Y3Sc2InN6 (Cmmm); DFT (PBEsol); hole effective mass m_h* harmonically averaged over directions 0.412 m_e
(001) BaSiSe3 surface (C2/m, #12), 16.0 Å thin film; DFT (r2SCAN); ionization potential (IP) 5.2 eV
ZrRuAl (P-62m, #189); DFT (PBEsol); ΔE_f -0.6 eV per atom
(110) WRu2Zn surface (P4/mmm, #123), 8.6 Å thin film; DFT (r2SCAN); work function φ 5.0 eV
InGa3P3As (Pm); DFT (r2SCAN); hole effective mass m_h* harmonically averaged over directions 0.232 m_e; Hill shear modulus 47.58 GPa; Young's modulus (Voigt–Reuss–Hill average) 118.7 GPa; Voigt-Reuss-Hill Poisson ratio ν_VRH 0.247; calculated Vickers hardness (empirical relation) 7.184 GPa; polycrystalline longitudinal sound velocity 5.546 km/s
Nb4Mo8Ir3Rh (Cm, #8); DFT (PBEsol); mean atomic volume 16 A^3/atom
Mn2CoAl (F-43m), V substituting for Mn (next to 4 Co and 4 Mn), 1 in 16; DFT (PBEsol) (remark: doubtful); substitution energy E_sub -0.4 eV
Au2Ag2In (R3m, #160), neutral Au vacancy (next to 9 Au and 3 In), relative to the pure elements, supercell of 35 atoms; r2SCAN+D3(BJ)-ATM; formation energy E_f 0.4 eV
Sn8Ge2S9Se (P1), neutral Sn vacancy (site 3 of 8), 40-atom cell, from the pure elements; DFT (r2SCAN) (remark: doubtful: it includes the strain energy of another functional's geometry); formation energy E_f 0.0 eV
ScCu2O4 (I41/a, #88), neutral He in an interstitial position, 28-atom host supercell; hybrid DFT (HSE06); mean density of states in a window of roughly ±0.4 eV centred on E_F 0.007 states/eV per atom; net magnetic moment of the simulation cell (spin only) 4 μB; largest single-site spin moment (m_max) 0.695 μB
ScGeSe (P4/nmm, #129), neutral Ge vacancy, relative to the pure elements, supercell of 24 atoms; MS-B86bl (remark: doubtful: it includes the strain energy of another functional's geometry); formation energy E_f 0.9 eV
RbBeCl3 (C2/m); DFT (LDA); theoretical max. energy gap near E_F 5.080 eV; theoretical electronic gap between occupied and empty levels 5.080 eV